DFT results

[hybrid DFT (HSE06)] tungsten boride W3B2 (P4/mbm), Ga replacing B (Ga_B), 1 out of 12: ΔE_sub = 2.62 eV
[PBEsol+DMFT] copper titanium zirconium sulfide CuTiZrS4 (Imma): highest long-lived on-site d-electron moment in the paramagnetic (PM) phase = 0.349 μ_B, max. d-shell μ_inst = 1.524 μ_B
[DFT (r2SCAN)] intermetallic Pd8AuSn2 (C2/m): electronic density of states near the Fermi level (within about 0.4 eV) = 0.425 states/eV per atom
[PBE0] francium zirconium telluride Fr4ZrTe4 (Fmm2): theoretical energy gap = 3.54 eV